DFT results

PbAs$_{2}$S$_{4}$ (Pnma), -2.25% uniaxial strain along [001], other dimensions held by DFT (PBE) -> m$_{e}$* 0.26 mₑ
ordered W$_{0.5}$Mo$_{0.5}$Te$_{2}$ (P$\bar{6}$m2) by rev-vdW-DF2 -> m$_{e}$* 0.46 mₑ
In$_{3}$Ga$_{2}$AlN$_{6}$ (Cm) by DFT (PBEsol) -> m$_{e}$* 0.10 mₑ
ordered W$_{0.5}$Mo$_{0.5}$SSe (Pm), +3% biaxial strain in the (001) plane, other dimensions held by rev-vdW-DF2 (remark: doubtful) -> m$_{e}$* 0.57 mₑ
ordered AlAs$_{0.5}$Sb$_{0.5}$ (C222) by DFT (PBE) -> m$_{e}$* 0.14 mₑ
RbCuH$_{2}$O$_{2}$ (C2) by PBEsol+D3 -> m$_{e}$* 0.78 mₑ
CsGaF$_{4}$ (I$\bar{4}$m2) by DFT-LDA -> m$_{e}$* 0.57 mₑ
ordered Ba$_{0.5}$Sr$_{0.5}$TiO$_{3}$ (Pmm2), +1.6% uniaxial strain along [001] by DFT (PBEsol) -> m$_{e}$* 0.67 mₑ
ordered NaTa$_{0.5}$Nb$_{0.5}$O$_{3}$ (R3) by r2SCAN meta-GGA (remark: doubtful: the k-points may have missed a band edge, or a crossing of bands) -> m$_{e}$* 2.85 mₑ
Sc$_{2}$AlBN$_{4}$ (Cm) by DFT (PBE) (remark: doubtful) -> m$_{e}$* 1.01 mₑ
ordered Ga$_{0.5}$Al$_{0.5}$Sb (Cm) by DFT-LDA (remark: doubtful: the gap is so narrow that the bands may be inverted) -> m$_{e}$* 0.07 mₑ
corundum-type In2O3 (R-3c), +1.5% shear strain between [1-100] and [0001] by r2SCAN+D3(BJ) -> m$_{e}$* 0.19 mₑ [lab value: unstrained In2O3 (Ia-3): electron mass = 0.3 m_e (density-of-states)]